First-principles data

According to DFT-r2SCAN, Bi3IrO7 (Cmcm) has a percent change in lattice parameter a per 1% change in volume of 0.36, a percent change in lattice parameter b per 1% change in volume of 0.36 and a per cent change in c-axis length for a unit-cell volume change of 1 per cent of 0.28.
According to DFT-r2SCAN, orthorhombic YMoB4 (Pbam, orthorhombic) has a percent change in lattice parameter a per 1% change in volume of 0.32, a percent change in lattice parameter b per 1% change in volume of 0.32 and a per cent change in c-axis length for a unit-cell volume change of 1 per cent of 0.36.
At the r2SCAN+rVV10 level, monoclinic MgSb2S4 (C2/m, monoclinic) shows a percent change in lattice parameter a per 1% change in volume of 0.42, a percent change in lattice parameter b per 1% change in volume of 0.10 and a per cent change in c-axis length for a unit-cell volume change of 1 per cent of 0.54.
At the DFT-r2SCAN level, orthorhombic perovskite NdRhO3 shows a percent change in lattice parameter a per 1% change in volume of 0.21, a percent change in lattice parameter b per 1% change in volume of 0.32 and a per cent change in c-axis length for a unit-cell volume change of 1 per cent of 0.48.
According to DFT-r2SCAN, YNi2Al3 (P6/mmm) has a percent change in lattice parameter a per 1% change in volume of 0.36 and a per cent change in c-axis length for a unit-cell volume change of 1 per cent of 0.29.
According to DFT-r2SCAN, Sr2HoNbO6 (P21/c) has a percent change in lattice parameter a per 1% change in volume of 0.32, a percent change in lattice parameter b per 1% change in volume of 0.33 and a per cent change in c-axis length for a unit-cell volume change of 1 per cent of 0.33.
At the r2SCAN+U level, Ni3(O2)4 (R-3) shows a percent change in lattice parameter a per 1% change in volume of 0.30 and a per cent change in c-axis length for a unit-cell volume change of 1 per cent of 0.40.
At the r2SCAN+rVV10 level, orthorhombic Ag2HgGeSe2S2 (Fmm2, orthorhombic) shows a percent change in lattice parameter a per 1% change in volume of 0.44, a percent change in lattice parameter b per 1% change in volume of 0.27 and a per cent change in c-axis length for a unit-cell volume change of 1 per cent of 0.29.
According to r2SCAN+rVV10, In2Te5 (I4/m) has a percent change in lattice parameter a per 1% change in volume of 0.39 and a per cent change in c-axis length for a unit-cell volume change of 1 per cent of 0.22.
According to DFT-r2SCAN, hexagonal SrYSi4N7 (P6_3mc, hexagonal) has a percent change in lattice parameter a per 1% change in volume of 0.34 and a per cent change in c-axis length for a unit-cell volume change of 1 per cent of 0.32.
According to DFT-r2SCAN, monoclinic double perovskite Sr2InNbO6 has a percent change in lattice parameter a per 1% change in volume of 0.31, a percent change in lattice parameter b per 1% change in volume of 0.35 and a per cent change in c-axis length for a unit-cell volume change of 1 per cent of 0.33.
According to r2SCAN+rVV10, As2Se3 (P-3m1) has a percent change in lattice parameter a per 1% change in volume of 0.18 and a per cent change in c-axis length for a unit-cell volume change of 1 per cent of 0.65.
According to r2SCAN+U, orthorhombic AlMoO4 (Cmmm, orthorhombic) has a percent change in lattice parameter a per 1% change in volume of 0.31, a percent change in lattice parameter b per 1% change in volume of 0.32 and a per cent change in c-axis length for a unit-cell volume change of 1 per cent of 0.37.
According to r2SCAN+rVV10, monoclinic GeAsSe (C2/m, monoclinic) has a percent change in lattice parameter a per 1% change in volume of 0.60, a percent change in lattice parameter b per 1% change in volume of 0.14 and a per cent change in c-axis length for a unit-cell volume change of 1 per cent of 0.28.
According to r2SCAN+U, rhombohedral RbFe3(SeO4)2(OH)6 (R-3m, rhombohedral) has a percent change in lattice parameter a per 1% change in volume of 0.16 and a per cent change in c-axis length for a unit-cell volume change of 1 per cent of 0.69.
According to DFT-r2SCAN, rhombohedral Ba2Mg(BO3)2 (R-3m, rhombohedral) has a percent change in lattice parameter a per 1% change in volume of 0.17 and a per cent change in c-axis length for a unit-cell volume change of 1 per cent of 0.67.
At the DFT-r2SCAN level, tetragonal Ti2ON (P4/mmm, tetragonal) shows a percent change in lattice parameter a per 1% change in volume of 0.33 and a per cent change in c-axis length for a unit-cell volume change of 1 per cent of 0.35.
According to DFT-r2SCAN, orthorhombic Ba2Mg2B2TeO10 (Cmce, orthorhombic) has a percent change in lattice parameter a per 1% change in volume of 0.51, a percent change in lattice parameter b per 1% change in volume of 0.26 and a per cent change in c-axis length for a unit-cell volume change of 1 per cent of 0.23.
At the r2SCAN+rVV10 level, orthorhombic C6H8MnO4S2 (P2_12_12, orthorhombic) shows a percent change in lattice parameter a per 1% change in volume of 0.73, a percent change in lattice parameter b per 1% change in volume of -0.03 and a per cent change in c-axis length for a unit-cell volume change of 1 per cent of 0.30.
At the r2SCAN+rVV10 level, Ba5Bi3F (I4/mcm) shows a percent change in lattice parameter a per 1% change in volume of 0.31 and a per cent change in c-axis length for a unit-cell volume change of 1 per cent of 0.38.
According to r2SCAN+rVV10, Ge4Sb2Te7 (R-3m) has a percent change in lattice parameter a per 1% change in volume of 0.24 and a per cent change in c-axis length for a unit-cell volume change of 1 per cent of 0.53.
According to DFT-r2SCAN, Na2GeTeO6 (P-31c) has a percent change in lattice parameter a per 1% change in volume of 0.19 and a per cent change in c-axis length for a unit-cell volume change of 1 per cent of 0.62.
According to DFT-r2SCAN, Y5Ir3 (P63/mcm) has a percent change in lattice parameter a per 1% change in volume of 0.26 and a per cent change in c-axis length for a unit-cell volume change of 1 per cent of 0.48.
According to DFT-r2SCAN, oP10-CrB4 has a percent change in lattice parameter a per 1% change in volume of 0.37, a percent change in lattice parameter b per 1% change in volume of 0.22 and a per cent change in c-axis length for a unit-cell volume change of 1 per cent of 0.41.